{"formula": "zinc tin oxide (Zn₂SnO₄)", "sg": "I4̄2m, tetragonal", "xc": "DFT (PBEsol)", "E_form [eV atom⁻¹]": -1.38}
{"formula": "YScNi2Al4", "sg": "Amm2", "xc": "r2SCAN-L", "remark": "doubtful: it includes the strain energy of another functional's geometry", "E_form [eV atom⁻¹]": -0.66}
{"formula": "MgCd2Zn5O8", "sg": "P3m1", "xc": "DFT (PBEsol)", "E_form [eV atom⁻¹]": -1.47}
{"formula": "Ta-W-Ru compound TaW₄Ru", "sg": "Cmm2, orthorhombic", "xc": "DFT (PBEsol)", "E_form [eV atom⁻¹]": 0.02}